DFT results

Calculations on N incorporated on As or P sites at the In0.5Al0.5As/InP(001) heterojunction interface (0.72×10¹⁴ per cm²) with r2SCAN yield an E_seg (relative to bulk InP) of -0.36 eV, an E_seg (relative to bulk In0.5Al0.5As) of 0.21 eV and a band offset shift (In0.5Al0.5As − InP) of 0.00 eV.
Calculations on In replacing Si at the interface between Si(110) and SiO2, abrupt interface structure (1.59×10¹⁴ per cm²) with HSE06 (remark: an idealized interface; this method failed its lab check) yield an E_seg (from bulk Si) of -0.21 eV.
With HSE06, we obtain for C in place of Si at the interface of Pt2Si(001) on Si(001) (1.69×10¹⁴ per cm²) (remark: another sort of site lies lower; the contact is strongly strained; the reference site may not be converged; a lone dopant may differ; an idealized interface; the same calculation in r2SCAN failed its lab check) an E_seg (from bulk Si) of -0.36 eV, an E_seg (relative to bulk Pt2Si) of -4.08 eV and a relative solute energy in bulk Pt2Si (solute in bulk Si taken as zero) of 3.72 eV.
With r2SCAN, we obtain for Sc incorporated on Al or Ga sites at the Al0.25Ga0.75N/GaN(0001) heterojunction interface (0.95×10¹⁴ per cm²) an E_seg (relative to bulk GaN) of -0.05 eV, an E_seg (relative to bulk Al0.25Ga0.75N) of 0.03 eV and a band offset shift (Al0.25Ga0.75N − GaN) of 0.00 eV.
Calculations on beta-phase Ga2O3(100) contacted by Au(001), with hydrogen in an interstitial site at the interface (2.83×10¹⁴ per cm²) with HSE06 (remark: a lone dopant may differ; an idealized interface; the same calculation in r2SCAN failed its lab check on Si and Ge) yield an interface segregation energy, referenced to the dopant in bulk β-Ga2O3 of -1.31 eV, an E_seg (from bulk Au) of -0.64 eV, a partition energy (inside Au less inside β-Ga2O3) of -0.67 eV and a ΔSBH for electrons (doped − undoped) of 0.20 eV.
Calculations on the Al0.25Ga0.75N/GaN(0001) heterostructure with an interfacial N atom replaced by O (2.85×10¹⁴ per cm²) with HSE06 yield an E_seg (relative to bulk GaN) of 0.02 eV, an E_seg (relative to bulk Al0.25Ga0.75N) of 0.01 eV and an E(dopant in Al0.25Ga0.75N) − E(dopant in GaN) of 0.01 eV.
With HSE06, we obtain for interfacial phosphorus impurity on germanium lattice sites, NiGe(010) on Ge(001) (1.55×10¹⁴ per cm²) (remark: the reference site may not be converged; a lone dopant may differ; an idealized interface; the same calculation in r2SCAN failed its lab check) an E_seg (from bulk Ge) of -1.27 eV, an E_seg (relative to bulk NiGe) of -0.28 eV and a relative solute energy in bulk NiGe (solute in bulk Ge taken as zero) of -0.99 eV.
Calculations on TiC(111) contact to 4H-SiC(000-1) with interstitial H at the interface (0.76×10¹⁴ per cm²) with r2SCAN (remark: the reference site may not be converged; an idealized interface; this method failed its lab check on Si and Ge) yield a segregation energy referenced to the 4H-SiC interior (negative favours the interface) of -1.38 eV and an E_seg (relative to bulk TiC) of 0.18 eV.